Computed values

Q: What does DD-PBE0 on HSE06 geometries give for C$_\text{N}$–C$_\text{Si}$ in beta-Si$_3$N$_4$ (charge 0, spin 1/2, on the N site with 3 Si at a mean 1.73 Å, about Cs symmetry, nucleus: N with 1 C at 1.53 Å and 2 Si at 1.77 Å, 2.51 Å from the atom with the most spin, mean of 2 alike)?
A: The ¹⁴N Fermi contact hyperfine constant is 10.3 MHz, the ¹⁴N dipolar HFCC A$_{dip}$ (A∥ = A$_{iso}$ + 2A_dip) is 1.66 MHz and the net spin within the atom's Voronoi cell is 0.028 electrons.

Task: estimate the HSE06 hybrid DFT result for V$_\text{Ga}$–V$_\text{N}$ in GaN (charge +1, spin 1/2, about C1 symmetry, nucleus: N with 3 Ga at 1.92 to 1.93 Å, with the most spin).
Answer: ¹⁴N Fermi contact hyperfine constant 37.5 MHz, ¹⁴N dipolar HFCC A$_{dip}$ (A∥ = A$_{iso}$ + 2A_dip) 38.3 MHz, ¹⁴N quadrupole coupling constant e²qQ/h 4.18 MHz, nuclear quadrupole coupling asymmetry η 0.06, net spin within the atom's Voronoi cell 0.845 electrons and PAW-sphere s spin population of the atom 0.024 electrons

Q: What does r²SCAN on HSE06 geometries give for O on N's site next to a vacancy of Si in Si2N2O (space group Cmc21) (charge -2, spin 1/2, about C1 symmetry, nucleus: N with 2 Si at 1.63 to 1.64 Å, 2.93 Å from the atom with the most spin) (remark: in a test radical the isotropic part was over 25% off the all-electron value)?
A: The ¹⁴N Fermi contact hyperfine constant is 22.5 MHz and the ¹⁴N dipolar HFCC A$_{dip}$ (A∥ = A$_{iso}$ + 2A_dip) is 3.30 MHz.

Task: estimate the PBEsol on HSE06 geometries result for V$_\text{N}$–H$_\text{i}$ in h-BN (at the measured lattice, charge +1, spin 1/2, about Cs symmetry, nucleus: N with 3 B at 1.42 to 1.45 Å, 3.04 Å from the atom with the most spin, mean of 2 alike) (remark: this charge is never the stable one).
Answer: ¹⁴N Fermi contact hyperfine constant 2.42 MHz, ¹⁴N dipolar HFCC A$_{dip}$ (A∥ = A$_{iso}$ + 2A_dip) 1.09 MHz, ¹⁴N quadrupole coupling constant e²qQ/h -0.36 MHz and net spin within the atom's Voronoi cell 0.018 electrons

Task: estimate the PBEsol on HSE06 geometries result for V$_\text{N}$ in AlN (charge 0, spin 1/2, about Cs symmetry, nucleus: N with 4 Al at 1.88 to 1.89 Å, 3.74 Å from the atom with the most spin, mean of 2 alike).
Answer: ¹⁴N Fermi contact hyperfine constant 11.8 MHz, ¹⁴N dipolar HFCC A$_{dip}$ (A∥ = A$_{iso}$ + 2A_dip) 1.41 MHz, ¹⁴N quadrupole coupling constant e²qQ/h -0.17 MHz and net spin within the atom's Voronoi cell 0.032 electrons

Q: What does DD-PBE0 on HSE06 geometries give for Al on Si's site next to N on O's site in α-quartz SiO2 (space group P3221) (charge +1, spin 1/2, about C1 symmetry, nucleus: N with 1 O at 1.34 Å, 1 Si at 1.82 Å and 1 Al at 1.92 Å, part of the defect and with the most spin)?
A: The ¹⁴N Fermi contact hyperfine constant is 44.2 MHz, the ¹⁴N dipolar HFCC A$_{dip}$ (A∥ = A$_{iso}$ + 2A_dip) is 37.1 MHz and the net spin within the atom's Voronoi cell is 0.701 electrons.

Task: estimate the DD-PBE0 on HSE06 geometries result for Al$_\text{Hf}$–N$_\text{O}$ in monoclinic HfO$_2$ (space group P2$_1$/c) (charge +1, spin 1/2, on the O site with 3 Hf at a mean 2.08 Å, about C1 symmetry, nucleus: N with 1 O at 1.37 Å, 1 Al at 1.88 Å and 1 Hf at 2.14 Å, part of the defect and with the most spin) (remark: this charge is never the stable one).
Answer: ¹⁴N Fermi contact hyperfine constant 32.6 MHz, ¹⁴N dipolar HFCC A$_{dip}$ (A∥ = A$_{iso}$ + 2A_dip) 40.7 MHz, ¹⁴N quadrupole coupling constant e²qQ/h -5.99 MHz and net spin within the atom's Voronoi cell 0.746 electrons